formula & theory & remark & stretched Ti-Cl bond length in the TS geometry (bond breaking) [Å] & Cl–Si distance in the transition state, forming bond [Å] & Bader charge on the adsorbate in the transition state (net) [e] & change in forward activation energy on including zero-point energy [eV] \\
\hline
reaction Ti(CH$_3$)Cl$_3$* + SiCl$_3$* → Ti(CH$_3$)Cl$_2$* + SiCl$_4$* on Si/Ti-terminated C54-TiSi$_2$(131) (axes a < b < c) & rev-vdW-DF2 & the saddle has no imaginary mode on a rigid slab & 3.81 & 2.40 & -1.08 & -0.05 \\